* surface step MoF6* + B* → MoF5* + BF* on an Mo(321) slab carrying 16.2 preadsorbed B atoms per nm², 1.11 nm² surface supercell: rev-vdW-DF2 (remark: the search may have missed a lower arrangement of the layer) transition-state Mo–F bond length for the bond being broken 2.17 Å, F–B distance in the transition state, forming bond 1.83 Å, transition-state imaginary-mode wavenumber with immobile slab atoms, sign dropped 297 cm^-1, q_ads(TS), net Bader charge -1.17 e, zero-point energy correction to the forward activation energy -0.06 eV